Relaxed structures from a DFT study of interstitial O near the interface of SiO2 on Si0.75Ge0.25(110) strained to Si

They can include metastable forms and reference structures, such as a clean host or a free molecule. Learned potentials proposed many of the starting structures, and made any amorphous part.

A periodic cell (Ge24H6O74Si128), relaxed in r2SCAN:
232
Lattice="10.8886 0 0 0 11.5491 0 -0.1192 0.8476 31.2664" pbc="T T T"
Si 1.507 4.1 0.545
Si 1.493 0.326 0.61
Si 7.934 2.163 0.626
Si 7.971 6.077 0.623
Si 1.464 7.903 0.647
Si 2.865 6.038 0.677
Si 2.728 9.884 0.691
Si 6.631 0.22 0.847
Si 2.899 2.207 0.769
Si 6.684 4.137 0.831
Si 6.719 8.034 0.832
Si 8.072 9.941 0.799
Si 0.004 0.308 2.494
Si 9.491 2.208 2.452
Si 0.017 4.124 2.456
Si 9.494 6.028 2.46
Ge 0.007 7.96 2.557
Si 9.536 9.933 2.611
Si 4.031 6.043 2.712
Si 4.006 9.894 2.668
Si 5.345 0.25 2.775
Si 4.044 2.186 2.786
Ge 5.413 4.118 2.811
Ge 5.405 7.985 2.782
Si 1.278 0.252 4.503
Si 8.165 2.186 4.47
Si 1.265 4.167 4.501
Si 8.198 6.05 4.489
Si 6.782 0.291 4.608
Ge 2.609 2.209 4.643
Si 2.642 6.063 4.586
Si 1.284 7.957 4.594
Ge 2.665 9.889 4.603
Ge 8.184 9.909 4.595
Si 6.862 4.133 4.67
Si 6.824 7.952 4.665
Ge 9.544 2.072 6.429
Si 0.037 0.179 6.469
Si 5.457 0.277 6.549
Ge 10.837 4.131 6.51
Si 5.408 4.199 6.521
Si 4.037 6.093 6.488
Si 9.468 6.084 6.474
Si 10.855 7.964 6.542
Si 4.075 9.919 6.544
Ge 4.069 2.225 6.592
Si 5.426 8.004 6.558
Si 9.517 9.88 6.567
Ge 8.075 6.262 8.412
Ge 1.37 0.247 8.47
Si 6.777 0.26 8.485
Si 8.385 1.91 8.488
Si 2.696 2.221 8.531
Si 1.325 4.103 8.479
Si 6.57 4.475 8.509
Ge 2.691 6.061 8.473
Si 1.319 8.002 8.476
Si 6.715 8.146 8.526
Si 2.753 9.862 8.498
Si 8.165 9.95 8.497
O 7.754 3.386 8.665
Si -0.032 4.049 10.396
Ge 9.506 6.032 10.377
Si 0.002 7.981 10.436
Si 9.52 9.875 10.427
Ge 5.407 0.296 10.452
Si 9.621 2.04 10.459
Si 4.004 2.229 10.465
Ge 5.32 4.213 10.497
Si 4.002 6.158 10.463
Si 5.417 8.022 10.492
Si 4.03 9.891 10.483
Si 0.075 11.715 10.495
Si 8.142 2.177 12.299
Si 1.302 4.105 12.344
Si 2.679 2.193 12.4
Si 6.783 4.093 12.384
Ge 2.634 6.088 12.388
Ge 8.131 6.052 12.383
Si 1.279 8.035 12.427
Si 6.743 7.992 12.441
Ge 8.162 9.897 12.394
Si 1.4 11.775 12.417
Si 6.777 11.832 12.407
Si 2.734 9.876 12.453
Si 4.059 2.173 14.308
Ge 9.509 2.22 14.252
Si 5.44 4.064 14.323
Si 0.003 4.151 14.298
Ge 4.104 6.057 14.335
Si 9.525 6.062 14.311
Si 5.418 11.822 14.329
Si -0.045 7.988 14.373
Si 5.439 8.018 14.41
Si 4.052 9.901 14.414
Si 9.475 9.872 14.39
Ge 0.011 11.784 14.363
Si 1.453 4.096 16.158
Ge 8.085 6.046 16.21
Si 2.778 2.167 16.267
Ge 8.201 2.191 16.28
Si 6.739 4.089 16.273
Si 2.73 6.029 16.27
Si 8.072 9.911 16.276
Si 1.352 11.848 16.349
Si 6.75 11.829 16.265
Ge 1.307 7.969 16.371
Si 6.701 8.009 16.403
Si 2.711 9.919 16.388
Si 0.192 4.191 18.081
Si 9.523 5.936 18.068
Si 4.108 2.179 18.224
Si 9.667 2.323 18.191
Si 5.439 4.107 18.244
Si 4.031 5.989 18.213
Si 9.411 9.968 18.181
Si 5.449 11.797 18.222
Si 10.668 7.973 18.263
Si -0.032 11.809 18.277
Si 5.29 7.941 18.373
Si 4.003 9.97 18.391
H 3.181 2.171 19.396
O 8.627 2.751 19.4
O 8.601 5.504 19.372
O 1.051 4.332 19.499
O 6.439 11.737 19.541
O 6.384 4.106 19.604
O 3.098 5.996 19.57
O 8.526 10.099 19.573
O 0.855 11.579 19.646
O 6.102 7.672 19.804
O 3.128 10.266 19.771
Si 7.962 4.128 19.948
Si 1.912 5.339 20.44
Si 0.279 7.923 20.545
Si 7.426 10.863 20.472
Si 1.777 10.644 20.599
O 1.005 6.543 21.024
O 1.081 9.25 21.024
H 9.843 7.961 21.194
Si 6.109 8.193 21.331
O 6.643 9.722 21.312
O 8.266 4.129 21.51
O 8.092 11.895 21.521
O 2.515 4.514 21.679
O 4.627 8.22 22.001
O 1.983 11.464 21.965
O 6.989 7.218 22.3
O 3.123 2.106 22.6
O 4.971 3.995 22.587
Si 3.376 3.697 22.747
Si 7.714 0.84 23.014
O 6.622 2.023 23.015
Si 8.738 4.606 22.958
O 9.194 6.168 23.021
Si 2.107 0.985 23.168
O 9.987 3.727 23.455
Si 8.106 7.281 23.49
O 0.73 1.698 23.639
Si 6.1 3.423 23.615
Si 4.447 8.341 23.608
O 8.422 8.875 23.664
O 9.052 1.281 23.777
O 7.388 4.379 23.848
O 7.028 11.174 23.796
O 3.203 9.281 23.984
Si 10.231 2.296 24.18
O 4.127 6.866 24.218
O 5.822 8.933 24.246
O 2.948 4.066 24.275
Si 7.231 9.718 24.417
O 2.699 11.781 24.479
H 0.363 9.225 24.838
O 0.787 10.086 24.83
Si 2.386 10.269 24.976
O 5.352 3.275 25.055
O 7.827 6.857 25.051
Si 3.905 3.806 25.567
O 10.142 2.541 25.788
Si 3.619 6.702 25.753
O 2.015 6.962 25.851
O 7.59 9.924 25.98
O 10.297 7.166 26.113
O 9.085 4.89 26.332
O 4.014 5.24 26.322
Si 8.819 6.484 26.28
O 3.265 2.69 26.524
O 2.86 10.018 26.511
H 6.679 12.264 26.49
O 4.381 7.851 26.584
Si 0.811 7.04 26.925
Si 9.471 3.444 26.951
Si 6.768 10.897 27.001
O 5.303 10.286 27.195
Si 4.071 9.276 27.286
O 8.13 2.805 27.612
O 8.149 7.047 27.635
O 1.374 1.315 27.785
Si 2.649 2.287 27.948
O 0.875 5.763 27.886
O 1.012 8.312 27.886
O 10.475 3.589 28.217
O 7.477 10.886 28.455
O 9.865 12.038 28.544
O 2.175 3.635 28.72
O 9.684 9.435 28.711
O 3.736 1.489 28.849
Si 0.792 4.468 28.826
O 3.85 8.885 28.846
O 7.377 4.957 28.913
Si 7.453 3.358 28.978
Si 7.432 6.555 28.989
Si 0.539 12.132 28.955
O 5.93 2.841 29.065
O 5.927 7.156 29.08
Si 0.359 9.189 29.056
O 1.113 10.624 29.127
Si 8.935 10.822 29.094
Si 4.767 7.993 29.848
Si 4.802 2.07 29.914
O 8.308 2.916 30.297
O 8.328 6.977 30.286
O 0.663 1.343 30.384
O 0.548 4.874 30.373
O 0.483 8.515 30.518
O 3.787 6.981 30.652
O 8.871 10.917 30.701
O 5.518 0.91 30.781
H 3.546 10.75 30.812
O 4.003 3.06 30.915
O 5.512 9.008 30.86
H 5.586 5.033 30.985

A periodic cell (Ge24H6O74Si128), relaxed in r2SCAN:
232
Lattice="10.8886 0 0 0 11.5491 0 -0.1192 0.8476 31.2664" pbc="T T T"
Si 1.536 4.107 0.52
Si 1.522 0.327 0.589
Si 7.963 2.163 0.586
Si 7.997 6.078 0.614
Si 1.488 7.907 0.637
Si 2.925 2.211 0.746
Si 2.889 6.047 0.658
Si 2.756 9.886 0.675
Si 6.66 0.22 0.828
Si 6.712 4.136 0.818
Si 6.747 8.039 0.823
Si 8.104 9.94 0.789
Si 9.536 2.206 2.38
Si 0.055 4.127 2.426
Si 9.53 6.029 2.442
Si 0.042 0.306 2.474
Ge 0.049 7.956 2.559
Si 9.576 9.931 2.599
Si 4.061 6.057 2.687
Si 4.023 9.904 2.662
Si 5.375 0.25 2.759
Si 4.073 2.184 2.763
Ge 5.427 4.128 2.789
Ge 5.434 7.998 2.772
Si 8.186 2.197 4.358
Si 1.284 0.266 4.506
Si 1.33 4.169 4.455
Si 8.237 6.044 4.469
Si 6.817 0.292 4.591
Ge 2.649 2.202 4.626
Si 6.889 4.132 4.633
Si 2.709 6.056 4.58
Si 1.333 7.947 4.598
Si 6.87 7.95 4.644
Ge 2.687 9.899 4.607
Ge 8.222 9.911 4.578
Ge 9.527 2.172 6.315
Ge 0.023 4.162 6.45
Si 9.527 6.09 6.446
Si 0.004 0.239 6.462
Si 5.514 4.146 6.547
Si 4.133 6.054 6.476
Si 0.004 7.983 6.537
Si 5.486 7.975 6.541
Si 4.129 9.892 6.532
Si 5.499 0.259 6.55
Ge 4.12 2.21 6.568
Si 9.54 9.893 6.562
Si 8.202 2.191 8.263
Ge 1.418 0.251 8.405
Si 1.411 4.134 8.417
Ge 2.771 6.076 8.442
Ge 8.148 6.063 8.405
Si 6.84 0.285 8.483
Si 2.747 2.224 8.507
Si 6.827 4.087 8.486
Si 1.353 7.998 8.477
Si 6.772 8.007 8.515
Si 2.787 9.857 8.47
Si 8.169 9.902 8.482
Si 9.701 2.184 10.05
Si 0.08 4.121 10.336
Ge 9.546 6.041 10.392
Si 4.097 6.075 10.427
Si 0.006 8.017 10.435
Si 9.518 9.919 10.407
Si 0.055 11.785 10.366
Ge 5.438 0.283 10.456
Si 4.025 2.204 10.466
Ge 5.449 4.111 10.469
Si 5.441 7.988 10.472
Si 4.058 9.875 10.461
O 8.525 2.202 11.167
Si 1.313 4.094 12.346
Si 2.68 2.187 12.396
Ge 8.124 6.037 12.393
Ge 2.672 6.061 12.353
Si 1.3 8.018 12.407
Si 6.746 7.993 12.434
Si 2.704 9.9 12.415
Ge 8.152 9.917 12.393
Si 1.342 11.81 12.351
Si 6.657 4.16 12.537
Si 6.654 11.771 12.524
Si 7.859 2.195 12.642
Si 4.008 2.172 14.34
Ge 9.49 2.217 14.339
Si -0.017 4.149 14.295
Si 9.512 6.063 14.317
Ge -0.008 11.781 14.345
Si 5.316 4.116 14.427
Ge 4.025 6.106 14.382
Si -0.042 7.979 14.365
Si 5.409 8.034 14.402
Si 3.962 9.883 14.433
Si 9.469 9.863 14.381
Si 5.315 11.786 14.419
Si 1.41 4.106 16.174
Ge 8.059 6.05 16.21
Si 2.72 2.168 16.288
Ge 8.163 2.191 16.348
Si 6.705 4.097 16.311
Si 2.667 6.053 16.313
Si 8.059 9.907 16.269
Si 6.723 11.818 16.299
Ge 1.237 7.97 16.413
Si 6.674 8.016 16.395
Si 2.653 9.9 16.415
Si 1.311 11.839 16.351
Si 0.152 4.196 18.103
Si 9.473 5.935 18.087
Si 4.066 2.178 18.232
Si 9.633 2.321 18.244
Si 4.004 5.998 18.235
Si 9.37 9.97 18.193
Si 5.413 11.798 18.247
Si 5.4 4.105 18.274
Si 10.608 7.972 18.298
Si -0.066 11.803 18.288
Si 5.277 7.944 18.376
Si 3.977 9.961 18.397
H 3.148 2.163 19.411
O 8.528 5.497 19.371
O 8.607 2.747 19.465
O 1.035 4.348 19.505
O 6.336 4.076 19.64
O 3.075 6.024 19.595
O 8.461 10.115 19.564
O 0.845 11.567 19.64
O 6.373 11.754 19.587
O 6.1 7.685 19.803
O 3.111 10.243 19.783
Si 7.915 4.123 19.977
Si 1.893 5.349 20.457
Si 7.384 10.876 20.489
Si 0.249 7.925 20.574
Si 1.762 10.638 20.603
O 0.977 6.544 21.049
O 1.056 9.253 21.043
H 9.819 7.97 21.232
Si 6.101 8.194 21.334
O 6.62 9.727 21.336
O 8.219 4.162 21.536
O 8.076 11.901 21.527
O 2.509 4.516 21.686
O 4.618 8.207 22.001
O 1.982 11.473 21.958
O 6.989 7.221 22.3
O 3.133 2.112 22.603
O 4.972 4.01 22.6
Si 3.377 3.704 22.753
Si 7.711 0.852 23.022
O 6.627 2.04 23.025
Si 8.729 4.619 22.976
O 9.196 6.178 23.034
Si 2.111 0.99 23.163
O 9.983 3.73 23.438
Si 8.106 7.295 23.49
O 0.734 1.708 23.625
Si 6.102 3.438 23.629
Si 4.445 8.341 23.608
O 8.417 8.89 23.654
O 9.057 1.283 23.775
O 7.021 11.19 23.807
O 7.39 4.39 23.881
O 3.198 9.278 23.981
Si 10.236 2.303 24.168
O 4.139 6.865 24.223
O 5.818 8.943 24.239
O 2.946 4.072 24.281
Si 7.227 9.728 24.414
O 2.697 11.781 24.473
O 0.784 10.088 24.83
H 0.358 9.228 24.85
Si 2.384 10.269 24.973
O 5.351 3.282 25.065
O 7.831 6.878 25.053
Si 3.903 3.813 25.572
O 10.16 2.554 25.774
Si 3.628 6.709 25.756
O 2.026 6.977 25.843
O 7.592 9.924 25.977
O 10.312 7.186 26.102
O 9.109 4.907 26.315
O 4.012 5.245 26.33
Si 8.835 6.5 26.272
H 6.706 0.724 26.495
O 3.267 2.691 26.524
O 2.859 10.02 26.508
O 4.391 7.86 26.584
Si 9.484 3.458 26.933
Si 0.822 7.044 26.916
Si 6.777 10.903 26.998
O 5.302 10.309 27.177
Si 4.079 9.289 27.28
O 8.134 2.819 27.574
O 8.173 7.056 27.631
O 1.379 1.311 27.775
Si 2.654 2.281 27.946
O 0.887 5.753 27.858
O 1.029 8.302 27.896
O 10.478 3.591 28.209
O 7.482 10.875 28.454
O 9.871 12.034 28.528
O 2.179 3.628 28.719
O 9.695 9.431 28.697
O 3.739 1.481 28.846
Si 0.8 4.468 28.812
O 3.87 8.904 28.843
Si 7.453 3.363 28.941
O 7.374 4.963 28.887
Si 0.544 12.13 28.945
O 5.934 2.837 29.025
Si 7.446 6.56 28.977
O 5.947 7.173 29.063
Si 0.368 9.188 29.055
O 1.12 10.622 29.119
Si 8.946 10.816 29.082
Si 4.79 8.007 29.836
Si 4.82 2.067 29.895
O 8.312 2.915 30.253
O 8.346 6.97 30.274
O 0.67 1.341 30.373
O 0.563 4.888 30.356
O 0.485 8.524 30.522
O 3.813 6.988 30.635
O 8.898 10.915 30.689
O 5.548 0.914 30.762
H 3.582 10.745 30.803
O 4.034 3.066 30.897
O 5.539 9.016 30.852
H 5.618 5.04 30.969

A periodic cell (Ge24H6O74Si128), relaxed in r2SCAN:
232
Lattice="10.8886 0 0 0 11.5491 0 -0.1192 0.8476 31.2664" pbc="T T T"
Si 1.488 4.102 0.532
Si 1.469 0.321 0.599
Si 7.908 2.157 0.571
Si 7.934 6.067 0.618
Si 1.428 7.902 0.632
Si 2.875 2.203 0.749
Si 2.833 6.046 0.656
Si 2.696 9.878 0.678
Si 6.606 0.211 0.816
Si 6.647 4.126 0.8
Si 6.689 8.032 0.834
Si 8.05 9.932 0.79
Si 9.481 2.203 2.351
Si -0.003 4.123 2.44
Si 9.464 6.02 2.446
Si 10.87 0.301 2.488
Ge 10.865 7.95 2.547
Si 9.511 9.927 2.605
Si 5.308 0.237 2.738
Si 3.99 6.055 2.691
Si 3.95 9.897 2.67
Si 4.013 2.178 2.768
Ge 5.358 4.128 2.767
Ge 5.368 7.993 2.784
Si 8.106 2.193 4.3
Si 1.203 0.269 4.541
Si 1.249 4.158 4.49
Si 8.176 6.04 4.479
Si 6.748 0.282 4.564
Ge 2.577 2.197 4.626
Si 6.819 4.131 4.606
Si 2.622 6.056 4.578
Si 1.249 7.942 4.585
Ge 2.598 9.889 4.608
Ge 8.16 9.904 4.589
Si 6.799 7.945 4.661
Ge 9.391 2.165 6.273
Si 5.386 0.233 6.491
Si 10.805 0.262 6.509
Ge 10.823 4.127 6.498
Si 5.401 4.165 6.487
Si 4.033 6.063 6.475
Si 9.479 6.082 6.454
Si 10.843 7.977 6.545
Si 4.033 9.876 6.53
Ge 4.037 2.206 6.569
Si 5.423 7.971 6.571
Si 9.493 9.89 6.568
Si 7.911 2.187 8.117
Si 6.688 4.139 8.416
Ge 8.126 6.042 8.422
Si 6.704 11.773 8.414
Ge 1.317 0.281 8.489
Si 2.696 2.218 8.536
Si 1.31 4.09 8.499
Ge 2.699 6.039 8.468
Si 1.329 7.995 8.475
Si 6.765 8.005 8.527
Si 2.722 9.884 8.497
Si 8.149 9.917 8.496
O 9.097 2.18 9.22
Ge 9.556 6.045 10.414
Si 4.087 6.082 10.426
Si 0.017 8.018 10.436
Si 9.529 9.917 10.429
Ge 5.419 11.821 10.44
Si 4.018 2.201 10.469
Si 0.11 4.144 10.532
Ge 5.429 4.117 10.451
Si 5.443 7.986 10.477
Si 4.048 9.864 10.469
Si 0.089 11.76 10.563
Si 9.756 2.186 10.701
Si 2.73 2.188 12.43
Si 8.168 2.191 12.413
Si 1.427 4.143 12.444
Si 6.811 4.095 12.411
Ge 2.752 6.101 12.397
Ge 8.158 6.056 12.403
Si 1.331 8.02 12.418
Si 6.763 7.992 12.443
Ge 8.185 9.896 12.402
Si 6.804 11.834 12.402
Si 2.78 9.864 12.461
Si 1.45 11.767 12.451
Si 4.106 2.172 14.332
Ge 9.564 2.219 14.332
Si 5.468 4.077 14.342
Si 0.048 4.16 14.341
Si 9.559 6.065 14.329
Si 5.46 11.821 14.335
Ge 4.162 6.084 14.371
Si 0.003 7.981 14.372
Si 5.494 8.035 14.436
Si 4.091 9.903 14.43
Si 9.516 9.865 14.393
Ge 0.055 11.775 14.392
Si 1.495 4.103 16.194
Ge 8.126 6.051 16.232
Si 2.811 2.167 16.283
Ge 8.235 2.194 16.339
Si 6.778 4.095 16.283
Si 2.764 6.04 16.286
Si 8.127 9.913 16.292
Si 6.794 11.825 16.272
Ge 1.338 7.974 16.384
Si 6.752 8.019 16.424
Si 2.748 9.919 16.403
Si 1.389 11.845 16.377
Si 0.228 4.194 18.11
Si 9.56 5.941 18.091
Si 4.145 2.18 18.233
Si 9.701 2.329 18.239
Si 5.47 4.112 18.247
Si 4.065 5.996 18.224
Si 9.45 9.973 18.206
Si 5.484 11.797 18.225
Si 10.705 7.977 18.282
Si 0.004 11.815 18.304
Si 5.328 7.946 18.383
Si 4.039 9.971 18.404
H 3.225 2.169 19.411
O 8.637 5.512 19.396
O 8.685 2.763 19.465
O 1.081 4.339 19.529
O 6.475 11.743 19.542
O 6.42 4.104 19.601
O 3.128 6.008 19.577
O 8.554 10.099 19.591
O 0.897 11.589 19.669
O 6.132 7.672 19.817
O 3.167 10.268 19.785
Si 7.991 4.14 19.975
Si 1.949 5.351 20.457
Si 7.45 10.866 20.483
Si 0.317 7.932 20.564
Si 1.819 10.65 20.616
O 1.045 6.554 21.046
O 1.119 9.259 21.042
H 9.88 7.968 21.212
Si 6.126 8.199 21.34
O 6.656 9.729 21.319
O 8.241 4.165 21.543
O 8.107 11.9 21.534
O 2.56 4.527 21.69
O 4.641 8.22 22.005
O 2.027 11.472 21.979
O 7.007 7.225 22.309
O 3.156 2.117 22.615
O 5.005 4.006 22.615
Si 3.409 3.708 22.762
Si 7.733 0.844 23.028
O 6.645 2.029 23.042
Si 8.749 4.616 22.987
O 9.209 6.177 23.053
Si 2.136 0.997 23.179
O 10.006 3.728 23.445
Si 8.115 7.292 23.504
O 0.755 1.71 23.642
Si 6.123 3.426 23.649
Si 4.453 8.345 23.612
O 8.433 8.885 23.679
O 9.079 1.277 23.782
O 7.042 11.18 23.809
O 7.415 4.373 23.897
O 3.21 9.288 23.983
Si 10.252 2.302 24.179
O 4.129 6.871 24.223
O 5.827 8.94 24.247
O 2.964 4.079 24.284
Si 7.236 9.723 24.429
O 2.717 11.791 24.493
H 0.356 9.247 24.811
O 0.788 10.104 24.801
Si 2.386 10.275 24.97
O 5.359 3.276 25.082
O 7.814 6.871 25.06
Si 3.91 3.813 25.582
O 10.152 2.557 25.784
Si 3.616 6.707 25.756
O 2.011 6.962 25.851
O 7.581 9.926 25.995
O 10.29 7.183 26.107
O 9.089 4.905 26.324
O 4.016 5.249 26.335
Si 8.813 6.498 26.283
H 6.675 0.722 26.492
O 3.247 2.699 26.527
O 2.835 10.015 26.51
O 4.373 7.861 26.584
Si 9.457 3.454 26.938
Si 0.801 7.042 26.919
Si 6.75 10.904 27.004
O 5.278 10.305 27.181
Si 4.054 9.286 27.283
O 8.098 2.817 27.564
O 8.145 7.055 27.638
O 1.336 1.321 27.774
Si 2.616 2.287 27.942
O 0.852 5.758 27.873
O 1.003 8.309 27.888
O 10.44 3.591 28.221
O 7.444 10.885 28.465
O 9.831 12.04 28.539
O 2.143 3.632 28.719
O 9.66 9.438 28.684
O 3.693 1.476 28.842
Si 0.762 4.47 28.821
O 3.833 8.9 28.843
Si 7.405 3.36 28.926
O 7.333 4.96 28.878
Si 0.506 12.136 28.947
O 5.882 2.842 29.012
Si 7.407 6.557 28.978
Si 0.332 9.193 29.044
O 5.907 7.17 29.068
O 1.084 10.628 29.115
Si 8.91 10.817 29.088
Si 4.746 8 29.84
Si 4.775 2.064 29.887
O 8.257 2.903 30.239
O 8.299 6.965 30.282
O 0.629 1.342 30.378
O 0.52 4.882 30.366
O 0.438 8.522 30.508
O 3.763 6.984 30.636
O 5.509 0.905 30.738
O 8.859 10.895 30.698
H 3.529 10.741 30.811
O 3.987 3.05 30.902
H 5.564 5.032 30.941
O 5.486 9.01 30.86

A periodic cell (Ge24H6O74Si128), relaxed in r2SCAN:
232
Lattice="10.8886 0 0 0 11.5491 0 -0.1192 0.8476 31.2664" pbc="T T T"
Si 1.51 4.098 0.541
Si 1.493 0.325 0.613
Si 7.932 2.161 0.629
Si 7.967 6.077 0.627
Si 2.863 6.039 0.675
Si 1.463 7.902 0.65
Si 2.727 9.884 0.697
Si 6.632 0.215 0.849
Si 2.9 2.204 0.768
Si 6.682 4.135 0.832
Si 6.713 8.036 0.837
Si 8.075 9.937 0.801
Si 9.495 2.203 2.449
Si 0.022 4.119 2.448
Si 0.006 0.305 2.499
Si 9.5 6.021 2.455
Ge 0.012 7.954 2.565
Si 9.539 9.929 2.615
Si 4.03 6.047 2.708
Si 3.988 9.906 2.686
Si 5.348 0.249 2.779
Si 4.043 2.181 2.786
Ge 5.404 4.121 2.808
Ge 5.395 7.995 2.786
Si 1.234 0.274 4.539
Si 8.168 2.19 4.465
Si 1.283 4.159 4.483
Si 8.207 6.035 4.481
Si 6.783 0.293 4.615
Ge 2.612 2.2 4.645
Si 2.658 6.052 4.591
Si 1.294 7.949 4.601
Ge 2.642 9.905 4.627
Ge 8.181 9.904 4.595
Si 6.857 4.124 4.658
Si 6.836 7.936 4.653
Si 10.855 0.235 6.513
Ge 9.471 2.171 6.486
Ge -0.022 4.153 6.487
Si 5.446 4.158 6.541
Si 4.065 6.052 6.491
Si 9.496 6.088 6.457
Si 5.448 7.959 6.545
Si 10.861 7.98 6.544
Si 4.114 9.881 6.526
Si 5.455 0.264 6.559
Ge 4.059 2.214 6.603
Si 9.51 9.888 6.57
Si 8.07 2.235 8.434
Ge 8.117 6.086 8.41
Ge 1.418 11.726 8.422
Si 6.785 0.277 8.491
Si 2.674 2.201 8.545
Si 1.303 4.099 8.486
Si 6.734 4.145 8.481
Ge 2.708 6.03 8.467
Si 1.342 7.983 8.467
Si 6.745 8.02 8.508
Si 2.804 9.812 8.466
Si 8.148 9.912 8.488
Si 9.278 2.54 10.412
Si 10.826 4.262 10.399
Si 4.058 6.09 10.43
Ge 9.51 6.186 10.4
Si 0.042 8.053 10.437
Si 9.505 9.874 10.41
Ge 5.399 11.813 10.444
Si 4.002 2.196 10.466
Ge 5.389 4.134 10.461
Si 5.447 7.972 10.476
Si 4.061 9.839 10.468
Si 0.225 11.525 10.465
O 10.429 1.425 10.661
Si 1.284 4.074 12.333
Si 2.658 2.151 12.383
Si 8.019 2.292 12.361
Ge 2.667 6.025 12.362
Ge 8.123 6.09 12.4
Si 1.321 7.992 12.425
Si 6.741 8.023 12.45
Ge 8.165 9.931 12.392
Si 1.484 11.657 12.424
Si 6.764 11.862 12.399
Si 6.698 4.177 12.455
Si 2.821 9.79 12.479
Ge 9.518 2.215 14.218
Si 4.038 2.175 14.301
Si 0.003 4.149 14.295
Si 9.53 6.061 14.315
Ge 0.025 11.768 14.324
Si 5.418 11.832 14.33
Si 5.378 4.098 14.376
Ge 4.069 6.084 14.361
Si -0.029 7.978 14.365
Si 5.456 8.011 14.433
Si 9.486 9.864 14.38
Si 4.087 9.89 14.451
Si 1.446 4.097 16.159
Ge 8.096 6.035 16.217
Si 2.768 2.166 16.265
Ge 8.221 2.183 16.261
Si 6.746 4.079 16.279
Si 2.704 6.043 16.29
Si 8.08 9.905 16.267
Si 6.76 11.829 16.259
Si 1.339 11.85 16.335
Ge 1.292 7.979 16.385
Si 6.72 7.996 16.415
Si 2.704 9.924 16.395
Si 0.193 4.187 18.089
Si 9.524 5.93 18.079
Si 4.107 2.177 18.216
Si 9.666 2.321 18.189
Si 5.442 4.103 18.247
Si 4.033 5.988 18.215
Si 9.405 9.97 18.182
Si 5.453 11.798 18.216
Si 10.653 7.975 18.271
Si -0.034 11.807 18.273
Si 5.294 7.94 18.373
Si 4.006 9.972 18.39
H 3.185 2.162 19.392
O 8.61 2.746 19.386
O 8.592 5.499 19.377
O 1.064 4.328 19.499
O 6.429 11.741 19.544
O 6.374 4.104 19.618
O 3.114 5.99 19.582
O 8.514 10.104 19.569
O 0.867 11.575 19.633
O 6.101 7.672 19.807
O 3.145 10.272 19.778
Si 7.955 4.12 19.951
Si 1.919 5.337 20.444
Si 0.282 7.926 20.548
Si 7.417 10.866 20.473
Si 1.786 10.646 20.595
O 1.009 6.543 21.019
O 1.093 9.25 21.019
H 9.853 7.967 21.208
Si 6.106 8.193 21.333
O 6.637 9.723 21.314
O 8.274 4.113 21.51
O 8.085 11.897 21.522
O 2.512 4.515 21.689
O 4.624 8.217 22.003
O 1.979 11.468 21.962
O 6.987 7.217 22.301
O 3.122 2.106 22.604
O 4.969 3.995 22.593
Si 3.374 3.696 22.753
Si 7.711 0.84 23.016
O 6.617 2.02 23.021
Si 8.739 4.602 22.957
O 9.192 6.165 23.015
Si 2.105 0.984 23.169
O 9.989 3.728 23.461
Si 8.106 7.278 23.489
O 0.728 1.697 23.641
Si 6.099 3.423 23.619
Si 4.447 8.338 23.611
O 8.422 8.872 23.664
O 9.05 1.282 23.776
O 7.388 4.378 23.845
O 7.03 11.172 23.799
O 3.202 9.277 23.986
Si 10.23 2.296 24.183
O 4.128 6.863 24.221
O 5.821 8.931 24.247
O 2.947 4.064 24.282
Si 7.232 9.715 24.418
O 2.697 11.778 24.478
H 0.36 9.222 24.839
O 0.784 10.082 24.83
Si 2.384 10.266 24.977
O 5.354 3.279 25.061
O 7.83 6.853 25.05
Si 3.906 3.806 25.573
O 10.14 2.537 25.791
Si 3.619 6.702 25.756
O 2.015 6.964 25.852
O 7.59 9.919 25.982
O 10.298 7.166 26.115
O 9.087 4.888 26.334
O 4.012 5.24 26.329
Si 8.82 6.482 26.282
O 3.267 2.688 26.529
O 2.856 10.017 26.512
H 6.686 12.263 26.49
O 4.381 7.852 26.585
Si 0.811 7.037 26.926
Si 9.471 3.442 26.954
Si 6.769 10.895 27.001
O 5.3 10.29 27.19
Si 4.07 9.278 27.286
O 8.13 2.804 27.614
O 8.148 7.044 27.636
O 1.374 1.312 27.79
O 0.878 5.756 27.881
O 1.013 8.305 27.894
Si 2.65 2.283 27.953
O 10.476 3.584 28.219
O 7.475 10.881 28.456
O 9.864 12.034 28.546
O 2.176 3.631 28.724
O 9.683 9.432 28.709
Si 0.793 4.465 28.825
O 3.851 8.889 28.846
O 3.737 1.484 28.852
O 7.378 4.956 28.917
Si 7.453 3.357 28.981
Si 7.429 6.555 28.989
Si 0.537 12.129 28.959
O 5.93 2.839 29.067
O 5.923 7.154 29.076
Si 0.358 9.187 29.06
O 1.111 10.621 29.129
Si 8.934 10.818 29.094
Si 4.767 7.994 29.846
Si 4.804 2.065 29.916
O 8.307 2.914 30.3
O 8.321 6.982 30.288
O 0.659 1.339 30.388
O 0.549 4.875 30.371
O 0.477 8.517 30.524
O 3.786 6.982 30.65
O 8.871 10.911 30.702
O 5.522 0.905 30.783
H 3.554 10.746 30.825
O 4.007 3.056 30.918
O 5.515 9.007 30.857
H 5.587 5.032 30.984
